compound  symmetry  functional  result  observed
dysprosium manganite  Pnma  r²SCAN+U  shear modulus 79.6 GPa; Young's modulus 208 GPa; Poisson ratio 0.30; density 7.79 g/cm³; hydrostatic bulk modulus 175 GPa; universal anisotropy index 0.25  bulk modulus 192 GPa (orthorhombic, 298 K, Birch-Murnaghan fit, K0' free, high-pressure synchrotron XRD)
ordered Zr0.5Ti0.5NiSn  Pm  r2SCAN meta-GGA  nearest neighbours (Ni–Sn) 2.53 Å; nearest neighbours (Ti–Ni) 2.55 Å; nearest neighbours (Zr–Ni) 2.60 Å  -